Q: What does optB88-vdW//r2SCAN+rVV10 give for the reaction H2 → H* + H* on bare cobalt(0001) (0.84 nm² cell) (remark: r2SCAN+rVV10 missed its lab check on barriers)?
A: The activation barrier from the adsorbed state is 0.09 eV and the TS energy relative to separated reactants is -0.11 eV.

Q: What does one-shot HSE06 on r2SCAN+rVV10 orbitals and geometries give for a polar o-phase (Pca21) ZrO₂ (100) film with 6 layers of metal ions and vacuum on both sides (polar axis c, with 2 × (O replaced by 2 F) on each face per 26 Å² cell) (remark: not checked against measurements; the k-mesh can miss a band edge)?
A: The two-surface average ionization energy (IE) is 10.23 eV, the electron affinity χ (two-surface average) is 4.47 eV and the computed VBM–CBM gap (counting any surface states) is 5.8 eV.

Q: What does HSE06 give for Te-site Ag in free-standing 2H-MoTe₂ single layer?
A: The stable charge state at midgap Fermi level is 0.00 e, the largest stable q (signed) is 1 e and the most negative stable charge state is -1 e.

Task: estimate the r2SCAN+rVV10 result for the reaction Si-CH3 + HF → Si-F + CH4 of one molecule with one Si-CH3 bond in non-crystalline SiCN hydrogenated to 39 at.% H (cell formula Si₃₆N₂₂C₂₈H₅₄) (at one 1.85 Å bond picked for a low product, with the attacked Si bonded to 2 N and 2 C, and the leaving C to 3 H and 1 Si at angles of 108°, 110° and 114° to the bond, before the molecule comes) (remark: the glass is a bond-switching model).
Answer: Bader charge on Si at the site of attack 2.96 e and partial charge (Bader) on the leaving C -0.75 e

Task: estimate the ωB97M-V//ωB97X-D3(BJ) result for gaseous CHCl2Br (name: bromodichloromethane).
Answer: Br 4p component of the MO emptied upon vertical ionization 75 %, Cl 3p component of the MO emptied upon vertical ionization 25 % and root-mean-square orbital radius r_rms of the electron removed by vertical ionization 1.8 Å

Task: estimate the r2SCAN+rVV10 result for the reaction [C6H5N]H* + Mo(NMe2)4 → [C6H5N]Mo(NMe2)3* + HNMe2 (Mo(NMe2)4 = tetrakis(dimethylamido)molybdenum) at a full inhibitor layer of aniline (bound by aniline + OH* → C6H6N* + H2O; 4.5 per nm²), less one molecule per cell, on amorphous Al₂O₃ with 7.2 OH per 100 Å² of surface (1.11 nm² cell) (remark: not checked against measurements; one patch of a glass that a learned potential made; the separated products may be too high; the slab has a lower form).
Answer: reaction energy between isolated reactants and isolated products 1.15 eV

Task: estimate the B2GP-PLYP-D3(BJ)//ωB97X-D3(BJ) result for gaseous HfCl(NMe2)3 (name: chlorotris(dimethylamido)hafnium) (remark: not checked against measurements; the ion is at best metastable; a dipole-bound anion wouldn't show in this basis).
Answer: adiabatic EA -0.50 eV

Q: What does detailed balance with unit sticking on optB88-vdW//rev-vdW-DF2 give for NbF3 adsorbed on Si-terminated NbSi2(10-12) (remark: the same calculation in rev-vdW-DF2 missed its lab check on binding energies; the surface itself rearranges; some starts fell apart, so it may be short-lived)?
A: The log10 k_des(200 °C) in s⁻¹ is -16.7, the log10 k_des(300 °C) in s⁻¹ is -10.5 and the log10 k_des(400 °C) in s⁻¹ is -6.2.

Task: estimate the HSE06 result for the complex formed by the oxygen vacancy and a silicon dopant on a hafnium site in o-hafnium oxide in #29 (in its lowest form at each charge) (remark: not checked against measurements).
Answer: defect relaxation volume in charge state +1 at EF = E_VBM -9.4 Å³ and defect relaxation volume in charge state +1 at EF = E_CBM -8.0 Å³

Q: What does r²SCAN give for the complex formed by the potassium interstitial and a carbon dopant on an oxygen site in alpha-quartz silica in #154 (charge +1, C1 symmetry)?
A: The ⟨d(C–Si)⟩ over 2 Si neighbors of the defect C is 1.823 Å and the net integrated spin magnetization is 2 Bohr magnetons.

Task: estimate the optB88-vdW//rev-vdW-DF2 result for the breakup of surface-bound CH₃C into an adsorbed CH₂C fragment and one hydrogen adatom on the scandium/silicon-terminated (010) face of ScSi (c the shortest axis, b the longest) (remark: not checked against measurements).
Answer: reaction energy with each species adsorbed separately 0.03 eV

Task: estimate the RPBE//r2SCAN+rVV10 result for the reaction Mg* + 2 CF3COOH(g) → Mg vacancy holding 2 H + Mg(CF3COO)2(g) at a top Mg atom (originally bonded to 5 O) on clean MgO(100) surface (1.41 nm² cell) (remark: r2SCAN+rVV10 missed its lab check on which materials etch).
Answer: overall reaction energy per atom removed 0.46 eV

Q: What does r2SCAN+rVV10 give for a full inhibitor layer of N,N-dimethylaniline (bound by PhNMe2 → C8H10N* + ½ H2) on bare Mo(110) (1.54 nm² cell, 2.0 molecules per nm²)?
A: The average C-Mo distance in the surface bonds is 2.43 Å, the average N-Mo distance in the surface bonds is 2.24 Å, the mean fragment charge (Bader) for the largest adsorbed piece of a molecule is -1.69 e and the change in the cell's dipole moment from the uninhibited surface (positive if its positive end points outward) is 1.71 e Å.

Task: estimate the PBEsol on rescaled r2SCAN geometries result for the chlorine interstitial in TiAl₃ (titanium trialuminide) in #139 (most stable site, Cl next to 3 Al and 2 Ti, host Al displaced off the lattice sites, Cl taken from Cl2 gas) (remark: not checked against measurements).
Answer: E_sol (no ZPE) 3.21 eV and energy of dissolution (r2SCAN ZPVE included) 3.26 eV

Q: What does RPBE-D3//r2SCAN+rVV10 give for InMe3 adsorbed on GaN(0001), with NH2 on three in four of the top Ga atoms and NH3 on the rest (coverage 0.95 per nm², intact) (remark: not checked against measurements; the slab has an unscreened polarization field)?
A: The E_ads (negative for stable adsorption) is -0.73 eV.

Q: What does ωB97M-V//ωB97X-D3(BJ) give for gaseous Zr(NH2)(NMe2)2⁺ (cation of: amidobis(dimethylamido)zirconium)?
A: The ground-state spin multiplicity (2S + 1) is 1.